gas-phase dissociative ionization e⁻ + GaMe2(OH2) → GaMe2 + H2O⁺ + 2 e⁻ by ωB97M-V//ωB97X-D3(BJ) (remark: not checked against measurements) -> thermodynamic threshold energy at 0 K 12.77 eV
gas-phase dissociative ionization e⁻ + GeCl2(NMe2)2 → GeCl2(NMe2) + NMe2⁺ + 2 e⁻ by PBE0-D3(BJ)//ωB97X-D3(BJ) (remark: not checked against measurements; a ground state's spin is unsure; the ion is taken intact, though it has a lower isomer) -> thermodynamic threshold energy at 0 K 11.49 eV
dissociative electron attachment to gas-phase CFClBr2 yielding Br⁻ and CFClBr by r2SCAN-D4//ωB97X-D3(BJ) (remark: not checked against measurements) -> thermodynamic threshold energy at 0 K -0.94 eV
gas-phase dissociative ionization e⁻ + SiCl3(OSiMe3) → SiCl2(OSiMe3)⁺ + Cl + 2 e⁻ by B2GP-PLYP-D3(BJ)//ωB97X-D3(BJ) (remark: not checked against measurements) -> thermodynamic threshold energy at 0 K 11.68 eV